DFT results

α-cristobalite silica by r²SCAN → elastic compliance sum S11 + S12 at 0 K 16.8 1/TPa, elastic compliance constant s13 at T = 0 K 3.14 1/TPa, elastic compliance constant s33 at T = 0 K 22.4 1/TPa